First-principles data

formula, space group, system, theory, result, expt.
orthorhombic B₃AlP₃As, Amm2, -, OFR2, atomic volume 14.4 Å^3/atom, -
rhombohedral CGeSi₆, R3m, -, TASK, density of states N(E) averaged over approximately EF ± 0.2 eV 0.026 states/eV per atom, -
CdZnGe2Bi4, I-4, -1.5% biaxial strain in the (001) plane, MACE-MPA-0 (machine-learned potential), "elastic strain energy 1.257 meV/atom; average in-plane normal stress (+ tensile, − compressive) -0.392 GPa", -
cubic MnSn intermetallic, P2₁3, constrained to the MnGe lattice, DFT-PBEsol, magnetization M 0.76 μB/atom, -
orthorhombic magnesium aluminium oxide, Imma, -, DFT-r2SCAN, lowest Γ-point phonon frequency excluding acoustic modes (imaginary reported as negative) 237.7 cm⁻¹; orientation-averaged phonon thermal conductivity at 300 K 47.49 W/(m K); average κL at 300 K (isotopically pure) 48.38 W/(m K), "MgAl2O4 (spinel, Fd-3m): thermal conductivity = 14.6 W/(m K) (300 K)"
orthorhombic ordered In₀.₇₅Al₀.₂₅As₀.₂₅Sb₀.₇₅, Amm2, -, DFT-PBEsol, computed bandgap energy 0.00 eV, -
trigonal InSiO₃, P3̄1m, -, DFT-PBEsol, computed minimum direct band gap 2.001 eV, -
tetragonal Nb₈Ag intermetallic, I4/mmm, -, PET-OMat-S (machine-learned potential), lowest Γ-point phonon frequency excluding acoustic modes (imaginary reported as negative) 98.83 cm⁻¹, -